Simulation summary

formula, space group, theory, remark, formation energy [eV atom⁻¹]
SbTaO4, Cmc21, PBEsol, -, -2.23
La2PbSnO6, No. 148, PBEsol+D3(BJ), -, -2.51
Ba2Pt2Zn, No. 71, WC, doubtful: it includes the strain energy of another functional's geometry, -0.63
In3AlN4, No. 160, PET-MAD-S 1.6 (machine-learned potential), -, -0.40